transition-state theory on optB88-vdW//r²SCAN+rVV10 gives the reaction HfCp2Me2 → C12H15Hf* + H* (by C-H scission; HfCp2Me2 = bis(cyclopentadienyl)dimethylhafnium) at a full inhibitor layer of butanal (bound by butanal → C4H7O* + ½ H2; 3.8 per nm²) on clean Ru(0001) (at a gas pressure of 10 Pa, in a 1.57 nm² simulation cell) (remark: not checked against measurements; the inhibitors move aside, over an unknown barrier; with estimated vibrations) a log10(k/s⁻¹) from the adsorbed state at 250 °C of -4.8.
transition-state theory on HSE06-D3(BJ)//r²SCAN+rVV10 gives the reaction Ru(chd)(CO)2* + H2 → Ru(chd)(CO)(H2)* + CO on amorphous Al$_2$O$_3$ at an OH density of 7.2 per nm² with adsorbed Ru(chd)(CO)$_2$*, formed by loss of CO from Ru(chd)(CO)$_3$ (at a gas pressure of 10 Pa, in a 1.11 nm² simulation cell) (remark: not checked against measurements; one patch of a glass that a learned potential made; the ligand could probably leave far faster unaided; the slab has a lower form) a log10(k/s⁻¹) from the adsorbed state at 250 °C of -4.2.
transition-state theory on rev-vdW-DF2//r²SCAN+rVV10 gives the reaction [C6H6N]* + MoF6 → F* + [C6H6N]MoF5* at a full inhibitor layer of aniline (bound by aniline → C6H6N* + ½ H2; 2.6 per nm²) on clean Mo(110) (at a gas pressure of 10 Pa, in a 1.54 nm² simulation cell) (remark: not checked against measurements; each molecule is taken to wait as the bound ion; the adsorbed precursor is ionized, so this holds only at about one per cell; with estimated vibrations) a log10(k/s⁻¹) from the adsorbed state at 400 °C of 5.7.
transition-state theory on HSE06-D3(BJ)//r²SCAN+rVV10 predicts that the reaction [C6H5O]* + MoO2Cl2 → Cl* + [C6H5O]MoO2Cl at a full inhibitor layer of phenol (bound by phenol + OH* → C6H5O* + H2O; 4.1 per nm²), less one molecule per cell, on OH-terminated amorphous SiO$_2$ (4.1 OH nm⁻²) (at a gas pressure of 10 Pa, in a 1.45 nm² simulation cell) (remark: not checked against measurements; one patch of a glass that a learned potential made; the slab has a lower form; with estimated vibrations) has a log10(k/s⁻¹) from the adsorbed state at 400 °C of -2.6.
transition-state theory on rev-vdW-DF2//r²SCAN+rVV10 gives the reaction [C4H9S]* + HfCp(OMe)3 → OMe* + [C4H9S]Hf(C5H5)(OMe)2 (HfCp(OMe)3 = (cyclopentadienyl)trimethoxohafnium) at a full inhibitor layer of butanethiol (bound by BuSH → C4H9S* + ½ H2; 6.1 per nm²), less one molecule per cell, on bare W(110) (1.48 nm² cell, gas at 10 Pa) (remark: not checked against measurements; from a constrained structure, not a true saddle; the reference layer relaxed to a lower form; with estimated vibrations) a log10(k/s⁻¹) from the adsorbed state at 250 °C of -29.0.
transition-state theory on optB88-vdW//r²SCAN+rVV10 gives the reaction Hf(OtBu)4 → Hf(OtBu)3* + OtBu* (opening one of the surface's Si-N bonds; Hf(OtBu)4 = tetrakis(tert-butoxo)hafnium) on amorphous Si$_3$N$_4$ surface with 4.3 F atoms and 4.3 NH groups per nm² (at a gas pressure of 10 Pa, in a 1.16 nm² simulation cell) (remark: r2SCAN+rVV10 missed its lab check on sticking probabilities; a higher saddle may lie on the way; crowded by its periodic images; its edge-sharing tetrahedra may be unusually reactive; one patch of a glass that a learned potential made; the slab has a lower form; with estimated vibrations) a log10(k/s⁻¹) from the adsorbed state at 250 °C of 6.4.
transition-state theory on HSE06-D3(BJ)//r²SCAN+rVV10 gives the reaction [C4H9O3P]* + MoCl5 → Cl* + [C4H9O3P]MoCl4* at a full inhibitor layer of butylphosphonic acid (bound by BuPO3H2 → PC4H10O3* + H*; 2.8 per nm²), less one molecule per cell, on model of the native oxide film on cobalt, wurtzite CoO(0001) with bridging OH at a surface density of 5.7 nm⁻² (at a gas pressure of 10 Pa, in a 1.40 nm² simulation cell) (remark: not checked against measurements; a lower path may exist; from a constrained structure, not a true saddle; its electronic state is in doubt; the reference layer relaxed to a lower form; the top may be a constrained point on the way into the layer; with estimated vibrations) a log10(k/s⁻¹) from the adsorbed state at 400 °C of 1.3.
transition-state theory on optB88-vdW//r²SCAN+rVV10 gives the reaction Mo(cht)(CO)3 → Mo(cht)(CO)2* + CO* (Mo(cht)(CO)3 = tricarbonyl(cycloheptatriene)molybdenum) at a full inhibitor layer of pyridine (bound by pyridine → C5H4N* + ½ H2; 4.5 per nm²) on clean TiN(100) (at a gas pressure of 10 Pa, in a 1.78 nm² simulation cell) (remark: not checked against measurements; from a constrained structure, not a true saddle; its electronic state is in doubt; with estimated vibrations) a log10(k/s⁻¹) from the adsorbed state at 250 °C of -53.7.